Computed values

Task: estimate the r²SCAN result for Ca2Pt4Zn3Ge (P-4m2).
Answer: density of electronic states at ε_F 0.34 per eV per atom

Q: What does r²SCAN give for ZrTi2Ni2Pd2As4 (Pm)?
A: The density of electronic states at ε_F is 0.17 per eV per atom.

Task: estimate the r²SCAN result for RuCuZn4 intermetallic (Cmmm).
Answer: density of electronic states at ε_F 0.35 per eV per atom

Q: What does r²SCAN give for Hf2IrAl3 intermetallic (P6_3/mmc)?
A: The density of electronic states at ε_F is 0.54 per eV per atom.

Q: What does r²SCAN give for the calcium rhodium copper silicide Ca2Rh2CuSi3 (Amm2)?
A: The density of electronic states at ε_F is 0.32 per eV per atom.

Task: estimate the r²SCAN result for LaPt4Sn intermetallic (F-43m).
Answer: density of electronic states at ε_F 0.65 per eV per atom

Task: estimate the r²SCAN result for the nickel zirconium sulfide NiZr3S6 (R-3).
Answer: density of electronic states at ε_F 0.34 per eV per atom

Q: What does r²SCAN give for the yttrium platinum nitride Y2PtN2 (I4/mmm)?
A: The density of electronic states at ε_F is 0.052 per eV per atom.

Q: What does r²SCAN give for the copper indium chromium sulfide CuInCr4S8 (R3m)?
A: The density of electronic states at ε_F is 0.31 per eV per atom.

Q: What does r²SCAN give for ScZrPd4Ga2 intermetallic (P-6m2)?
A: The density of electronic states at ε_F is 0.63 per eV per atom.

Task: estimate the r²SCAN result for NbRh4Ga3 (Pmma).
Answer: density of electronic states at ε_F 0.54 per eV per atom

Q: What does r2SCAN+rVV10 give for the potassium vanadium antimonide KV3Sb5 (P6/mmm)?
A: The density of electronic states at ε_F is 0.32 per eV per atom.

Task: estimate the r²SCAN result for Ca2Pt2Sn intermetallic (C2/c).
Answer: density of electronic states at ε_F 0.50 per eV per atom

Task: estimate the r²SCAN result for the palladium rhodium telluride PdRhTe (P2_1/m).
Answer: density of electronic states at ε_F 0.61 per eV per atom

Task: estimate the r2SCAN+rVV10 result for the lanthanum nickel beryllium iodide La2NiBeI (P-6m2).
Answer: density of electronic states at ε_F 0.52 per eV per atom

Q: What does r²SCAN give for the cobalt palladium arsenide CoPd3As2 (Ibam)?
A: The density of electronic states at ε_F is 0.38 per eV per atom.

Q: What does r²SCAN give for Sc5Pt6In intermetallic (Immm)?
A: The density of electronic states at ε_F is 0.47 per eV per atom.

Q: What does r2SCAN+rVV10 give for Te2Se (P63/mmc)?
A: The density of electronic states at ε_F is 0.088 per eV per atom.

Q: What does r²SCAN give for Mo3Rh3Pd2 intermetallic (Immm)?
A: The density of electronic states at ε_F is 0.83 per eV per atom.

Q: What does r²SCAN give for the chromium platinum phosphide Cr3PtP4 (Pm)?
A: The density of electronic states at ε_F is 0.41 per eV per atom.

Q: What does r²SCAN give for LaPd2Au3 intermetallic (P6/mmm)?
A: The density of electronic states at ε_F is 0.24 per eV per atom.

Q: What does r²SCAN give for Ag5Au12Ga2 intermetallic (C2/m)?
A: The density of electronic states at ε_F is 0.24 per eV per atom.

Task: estimate the r²SCAN result for Sc8P3S4 (C2/m).
Answer: density of electronic states at ε_F 0.41 per eV per atom

Q: What does r²SCAN give for CoPt5Bi (P4/mmm)?
A: The density of electronic states at ε_F is 0.60 per eV per atom.